DFT results

- N adatom on Cl-terminated Si(100)-(2×1) (one Cl per dimer atom), coverage of 0.85 nm⁻²: r2SCAN+rVV10 (remark: not checked against measurements; the gap nearly closes, so it's sensitive to the cell and method; a bond of the surface opens) E_ads (negative for stable adsorption) -4.79 eV, binding energy relative to ½ N2 (negative = more stable than ½ N2) 0.00 eV
- (Al + Ta)-doped rutile TiO2 (8-f.u. cell, Ti sites substituted with 1 Al and 1 Ta), coherent epitaxial (101) film on IrO2, most stable of the arrangements tested, P1 structure, in the ideal rutile frame: PBEsol (remark: not checked against measurements; for one orientation of the dopants; undoped rutile TiO2 comes out much too soft; includes local shifts around the defects) mean polar displacement Δ_Ti along a 0.024 Å, avg. Ti polar shift ∥ b 0.022 Å, mean polar displacement Δ_Ti along c 0.036 Å, P_ionic from formal oxidation states 7.7 μC/cm²